r²SCAN predicts that a Zn atom (bonded to 4 O; 3.73 Å from the defect) at an O vacancy holding one H (charge +1; as H on metal; the missing O was bonded to 1 In, 1 Ga and 1 Zn; nearest metals Zn at 1.8 Å, Ga at 2.2 Å, In at 2.2 Å, Ga at 3.2 Å and Zn at 3.7 Å) in low-density non-crystalline InGaZnO4 (mass density 4.75 g/cm³) (remark: not checked against measurements; a learned potential made the glass; without the cell's charged background, about 0.2 eV higher per unit of positive charge; with the core hole its sign may differ) has an initial-state Zn 1s binding-energy shift (relative to its element's mean in the defect-free film) of 0.19 eV and an initial-state Zn 1s binding-energy shift (relative to the same atom without the defect) of 0.13 eV.